First-principles data

crystal; case; method; remark; result
decomposition of adsorbed C₂H₂ to 2 CH* on tetragonal MoSi₂(112) terminated by Si; -; optB88-vdW//rev-vdW-DF2; "the same calculation in rev-vdW-DF2 missed its lab check; the surface itself rearranges"; "E_a from the adsorbed reactant 1.07 eV; E_TS − E(gas-phase reactant) -1.16 eV"
I loss from cyclic CH(SiI)CHCHCHCH* to cyclic CH(Si)CHCHCHCH* and adsorbed I on Si-terminated Mo₃Si(110); -; r²SCAN+rVV10//rev-vdW-DF2; the same calculation in rev-vdW-DF2 missed its lab check; E_a from the adsorbed reactant 0.41 eV
SiF₃CH₃(ads) → SiF₂CH₃(ads) + F(ads) on NiSi(111) with mixed Ni/Si termination; -; r²SCAN+rVV10//rev-vdW-DF2; the same calculation in rev-vdW-DF2 missed its lab check; "E_a from the adsorbed reactant 0.78 eV; E_TS − E(gas-phase reactant) 0.43 eV"
splitting of surface-bound SiO into adsorbed oxygen and silicon atoms on Ru(0001); -; rev-vdW-DF2; this method missed its lab check; "E_a from the adsorbed reactant 0.57 eV; E_TS − E(gas-phase reactant) -2.21 eV"
reaction Al(EtCp)(CH3)* → Al(EtCp)* + CH3* on Al/Ir-terminated IrAl(110); -; r²SCAN+rVV10//rev-vdW-DF2; "the same calculation in rev-vdW-DF2 missed its lab check; close to its periodic image, so may depend on the cell's size; a lower path, on which other bonds change too, may exist; a much lower path may exist"; E_a from the adsorbed reactant 1.80 eV
SiH₂F₂_ads → SiH₂F_ads + F_ads on silicon-terminated tetragonal WSi₂(112); -; RPBE//rev-vdW-DF2; -; "E_a from the adsorbed reactant 0.77 eV; E_TS − E(gas-phase reactant) 0.86 eV"
SiI₃OC(CH₃)(CHC(CH₃)(O))(ads) → SiI₂OC(CH₃)(CHC(CH₃)(O))(ads) + I(ads) on NiSi₂(111) (Si-terminated); -; optB88-vdW//rev-vdW-DF2; "the same calculation in rev-vdW-DF2 missed its lab check; a lower, chelated state may have been missed"; E_a from the adsorbed reactant 0.48 eV
CH₂CHCH₂(a) → CH₂CCH₂(a) + H(a) on the Ir(211) facet; -; rev-vdW-DF2; this method missed its lab check; E_a from the adsorbed reactant 0.71 eV
reaction SiN(CH3)2* → N(CH3)2* + Si* on Si-terminated ZrSi2(021) (axes c < a < b); -; RPBE//rev-vdW-DF2; -; E_a from the adsorbed reactant 1.19 eV
the reaction CoCp(CO)* → Co(CO)* + (Cp)* on Si-terminated CoSi2(111); -; RPBE//rev-vdW-DF2; -; E_a from the adsorbed reactant 0.10 eV
Al(CH₂CHCH₂)(CH₃)₂* → Al(CH₃)₂* + CH₂CHCH₂* on Al/Co-terminated CoAl(110); -; RPBE//rev-vdW-DF2; "a bond is so stretched that an adsorbate may be little more than its pieces; only an estimate, as no saddle converged"; E_a from the adsorbed reactant 0.01 eV
reaction Ti(CH3CH(CH3)O)3(NH2)* → Ti(CH3CH(CH3)O)3* + NH2* on N/Ti-terminated TiN(100); -; optB88-vdW//rev-vdW-DF2; the same calculation in rev-vdW-DF2 missed its lab check; E_a from the adsorbed reactant 1.67 eV
bond scission in Rh(CH₂CHCH₂)₃* to give Rh(CH₂CHCH₂)₂* and CH₂CHCH₂* on Rh(111) with a pre-existing NH adlayer of density 3.8 nm⁻²; slab cell with a surface area of 1.57 nm²; optB88-vdW//rev-vdW-DF2; "the same calculation in rev-vdW-DF2 missed its lab check on clean surfaces' barriers; only an estimate, as no saddle converged"; E_a from the adsorbed reactant 0.50 eV
CH₃CH₂CH* → CH₃CH₂C* + H* on the Al-terminated Al₃Ta(110) surface; -; rev-vdW-DF2; this method missed its lab check; E_a from the adsorbed reactant 0.86 eV
CH₃C* → CH₃* + C* on Al-terminated γ-TiAl(110); -; rev-vdW-DF2; this method missed its lab check; E_a from the adsorbed reactant 1.35 eV
CH₃NHCHC(a) → CH₂NHCHC(a) + H(a) on the Ni(111) facet; -; optB88-vdW//rev-vdW-DF2; the same calculation in rev-vdW-DF2 missed its lab check; E_a from the adsorbed reactant 0.83 eV
BN(CH₃)₂(a) → N(CH₃)₂(a) + B(a) on the Mo(110) facet; -; rev-vdW-DF2; this method missed its lab check; E_a from the adsorbed reactant 1.39 eV
dissociation of Ti(cyclo[CCHCHCHCHCH])(C₆H₆)* into Ti(C₆H₆)* and cyclo[CCHCHCHCHCH]* on the Al-terminated Al₃Ti(110) surface; -; rev-vdW-DF2; this method missed its lab check; E_a from the adsorbed reactant 0.10 eV
reaction Ta((CH3)3CN)(N(CH3)2)3(NH2)* → Ta((CH3)3CN)(N(CH3)2)2(NH2)* + N(CH3)2* on N-terminated ε-TaN(10-11); -; r²SCAN+rVV10//rev-vdW-DF2; the same calculation in rev-vdW-DF2 missed its lab check; E_a from the adsorbed reactant 0.69 eV
the reaction SiCl2* → SiCl* + Cl* on Ni-terminated δ-Ni2Si(100) (axes b < a < c); -; rev-vdW-DF2; this method missed its lab check; "E_a from the adsorbed reactant 0.10 eV; E_TS − E(gas-phase reactant) -2.60 eV"
SiI₃CH₂CHCH₂(ads) → SiI₂CH₂CHCH₂(ads) + I(ads) on Si-terminated RhSi(011) (MnP type, axes b < a < c); -; optB88-vdW//rev-vdW-DF2; the same calculation in rev-vdW-DF2 missed its lab check; "E_a from the adsorbed reactant 0.92 eV; E_TS − E(gas-phase reactant) -0.68 eV"
elementary step CCHC* → CCC* + H* on the Si-terminated (210) surface of TiSi (cell with b < c < a); -; RPBE//rev-vdW-DF2; -; E_a from the adsorbed reactant 1.66 eV
the reaction Si2Cl6* → 2 SiCl3* on Si-terminated TaSi2(10-12); -; RPBE//rev-vdW-DF2; "a lower path, on which other bonds change too, may exist; DFT didn't follow the whole path; the reactant is unbound in this method, so this means little"; E_a from the adsorbed reactant 1.25 eV
CuO* → Cu* + O* on Cu(111); -; optB88-vdW//rev-vdW-DF2; "the same calculation in rev-vdW-DF2 missed its lab check; the saddle has no imaginary mode on a rigid slab"; E_a from the adsorbed reactant 0.08 eV
CHCHCHCHCH* → CHCHCHCCH* + H* on the Si-terminated NbSi₂(10-12) surface; -; r²SCAN+rVV10//rev-vdW-DF2; the same calculation in rev-vdW-DF2 missed its lab check; E_a from the adsorbed reactant 0.74 eV
HCO(ads) → CH(ads) + O(ads) on CoSi(100) with mixed Co/Si termination; -; r²SCAN+rVV10//rev-vdW-DF2; "the same calculation in rev-vdW-DF2 missed its lab check; the energy of spin polarization is rev-vdW-DF2's; the slab's lower magnetic state isn't used"; E_a from the adsorbed reactant 0.77 eV
decomposition of adsorbed Al(N(CH₃)₂)(Me-amd) to adsorbed Al(Me-amd) and adsorbed N(CH₃)₂ on the Al/Ni-terminated (110) surface of NiAl; Me-amd: N,N'-dimethylacetamidinate; RPBE//rev-vdW-DF2; -; E_a from the adsorbed reactant 0.87 eV
formation of W(N(CH₃)₂)* and O* from WO(N(CH₃)₂)* on the (110) surface of tungsten; -; r²SCAN+rVV10//rev-vdW-DF2; the same calculation in rev-vdW-DF2 missed its lab check; E_a from the adsorbed reactant 1.21 eV
Mo(NH)I₃* dissociation to Mo(NH)I₂* and I* on the Mo/N termination of β-Mo₂N(001); -; RPBE//rev-vdW-DF2; the program warned about an electronic state; E_a from the adsorbed reactant 0.04 eV
HCO* → CO* + H* on C49 TiSi₂(021) (Si-terminated, a < c < b setting); -; RPBE//rev-vdW-DF2; -; E_a from the adsorbed reactant 1.12 eV